At the vdW-DF-C09 level, ZnAg2GeTe2Se2 in P1 shows a m_h* (harmonic average over directions) of 0.169 m₀.
At the r2SCAN+D3(BJ) level, TiHfN2Br2 in P2/m shows a cell volume per atom of 17.2 Å3/atom.